- theta-Al₂O₃, F_O–Hᵢ, charge +1, spin 1/2, on the O site with 3 Al at a mean 1.83 Å, about C1 symmetry: DD-PBE0 on HSE06 geometries (remark: this charge is never the stable one) net spin on all the Al atoms 0.08 electrons, net spin on all the F atoms 0.03 electrons, net spin on all the H atoms 0.51 electrons, net spin on all the O atoms 0.38 electrons